HSE06 on r2SCAN geometries run on low-density amorphous structure of InGaZnO₄ at 5.53 grams per cubic centimetre, In atom (neighbours O at 2.07, 2.09, 2.28, 2.37 and 2.37 Å; nearest metal Zn at 3.14 Å; 2.11 Å from the defect) with the most spin in its sphere at an O vacancy (charge +1; the missing O was bonded to 2 In and 1 Zn; nearest metals In at 2.1 Å, In at 2.1 Å, Zn at 2.7 Å, Zn at 3.6 Å and Zn at 3.7 Å) (remark: a learned potential made the glass; it may ionize in a larger cell; this form is never the stable one in HSE06) finished: s contribution to the local spin moment in the PAW sphere = 0.094 electrons, p spin population ρp inside the atom's PAW sphere = 0.046 electrons, d-orbital spin population in the atom's PAW sphere = 0.005 electrons